orthorhombic Fe₂Ir₂Pd₃Pt [Pmmm] by r2SCAN => net spin moment 1.17 μB per atom
Ni2CuIn4 [R-3m] by AM05 => E_form 0.05 eV atom⁻¹
hexagonal LuNaTe₂ [P6₃/mmc] by CAM-B3LYP+SOC => calculated electronic band gap 4.19 eV
tetragonal Ag₈Ta [I4/mmm], external pressure of 8 GPa by r2SCAN => average volume per atom 16.5 Å³/atom